Calculated properties

the RPA on the bulk modulus (on r2SCAN's orbitals) gives ScMoSi (Pnma, orthorhombic) a bulk modulus in the random-phase approximation of 152 GPa.
r2SCAN gives MgSbF5 (P21/c, monoclinic) a volume per atom of 13.7 Å³/atom.